DFT results

Formula, Symmetry, Case, Theory, Result
Ag2CdSiSe4, I-42m, -, DFT-PBEsol, elastic stiffness constant C33 72.51 GPa; elastic stiffness constant C44 20.26 GPa; VRH Poisson's ratio 0.378; polycrystalline P-wave velocity 3.758 km/s; aggregate shear-wave velocity V_S 1.663 km/s; Debye temperature (elastic) 191.2 K
Ga3AlN3P, R3m, (0001)-plane biaxial strain: -1%, DFT-PBEsol, atomic volume 13.0 Å3/atom
Ca5Mg, P-6m2, -, DFT (r2SCAN), atomic volume 40.1 Å3/atom
AgScPbO4, I-4, -, DFT (r2SCAN), conduction-band effective mass 0.66 m₀